Calculated properties

When CaSb₂Te₄ [R3̄m, No. 166] is calculated with the single-layer tool (HSE06, on r2SCAN+rVV10's structure), the free-standing single-layer band gap calculated with the HSE06 hybrid functional is 1.39 eV.

When a (101)-oriented surface of Ba₃SrSb₂O₉ [P1̄, No. 2] is calculated with DFT (r2SCAN) (remark: perhaps lowered by a distortion), the γ_surf is 1.03 J/m².

When Cu₂CdSnSeS₃ [Cm, No. 8] is calculated with DFT (r2SCAN), the ρ is 5.04 g/cm3, the formation energy ΔEcp relative to the most competing phases is 17 meV/atom and the E_coh is 3.44 eV/atom.

We ran r2SCAN+U on Sr₇Cu₈MgO₁₆ [I4̄m2, No. 119] and found that its net magnetization is 0.00 Bohr magnetons per atom.

When Mg₂AuGa [P2₁/m, No. 11] is calculated with DFT (r2SCAN), the V/N is 18.6 Å³ per atom.

When Sr₅Nb₈O₂₄ [Pm3̄m, No. 221] is calculated with DFT (r2SCAN), the V/N is 13.6 Å³ per atom.

When NbAs2 [C2/m] is calculated with DFT (r2SCAN), the bulk elastic modulus is 135 GPa.

When Tb2Pd2In [P4/mbm] is calculated with DFT (r2SCAN), the modulus of rigidity is 35 GPa and the Young's modulus is 93 GPa.

When Mg₂GeO₄ [Fd3̄m, No. 227] is calculated with hybrid DFT (HSE06), the theoretical minimum direct band gap is 5.19 eV and the theoretical band gap including spin-orbit coupling is 5.18 eV. Experimentally, Mg2GeO4 (spinel, Fd-3m) has an optical gap of 5.1 eV (film, spectroscopic ellipsometry).

We ran DFT (r2SCAN) on GdPd₃As₂ [C2/m, No. 12] and found that its bulk elastic modulus is 131 GPa.

When ordered Cd₀.₅Zn₀.₅GeP₂ [I4̄, No. 82] (start: r²SCAN) is calculated with G₀W₀@r2SCAN, the lowest direct QP gap from one-shot GW starting from r2SCAN is 1.89 eV and the r2SCAN-based G0W0 direct–fundamental gap difference is 0.01 eV.

When a (131)-oriented surface of Na₃BiNi₂O₆ [C2/m, No. 12] is calculated with r2SCAN+U, the VBM depth below vacuum is 4.56 eV.

We ran DFT (r2SCAN) on BaBAsO₅ [P3₁21, No. 152] and found that its heat of formation is -2.38 eV/atom.

When Sr₄Zr₃O₁₀ [Pbca, No. 61] is calculated with DFT (r2SCAN), the bulk elastic modulus is 144 GPa.

We ran DFT (r2SCAN) on CaV₂O₆ [C2/m, No. 12] and found that its ρ is 3.57 g/cm3, its formation energy ΔEcp relative to the most competing phases is 6 meV/atom and its E_coh is 5.96 eV/atom.

When CaNb₂O₄ [Pbcm, No. 57] is calculated with hybrid DFT (HSE06), the theoretical band gap is 2.14 eV.

When Li₃Ga₂ [R3̄m, No. 166] is calculated with r2SCAN+rVV10, the ρ is 3.61 g/cm3, the formation energy ΔEcp relative to the most competing phases is -5 meV/atom, the E_coh is 2.53 eV/atom and the density of states at the Fermi level is 0.18 per eV per atom.

We ran DFT (r2SCAN) on Sc₁₆Cu₃₂Ga₁₅Si [Im3̄m, No. 229] and found that its V/N is 14.3 Å³ per atom.

We ran the study of doping limits (r2SCAN, against HSE06's band edges) on CuIn₃P₂Te₂ [P4̄m2, No. 115] and found that its EC − EF at the n-type doping limit is -0.051 eV and its p-type pinning energy relative to the VBM is 0.09 eV.

We ran HSE06+D3 on HgInPSe [R3m, No. 160] and found that its net magnetization is 0.00 Bohr magnetons per atom.

We ran DFT (r2SCAN) on ScTa3N6 [P21/m] and found that its net magnetization is 0.00 Bohr magnetons per atom.

We ran DFT (r2SCAN) on Ra₅Nb₄O₁₅ [P3̄m1, No. 164] and found that its net magnetization is 0.00 Bohr magnetons per atom.

We ran r2SCAN+U+rVV10 on CoCrTeO₆ [P2₁2₁2, No. 18] and found that its bulk elastic modulus is 69 GPa.

We ran DFT (r2SCAN) on a (110)-oriented surface of AgCuHgSnTe₄ [I4̄, No. 82] and found that its γ_surf is 0.34 J/m².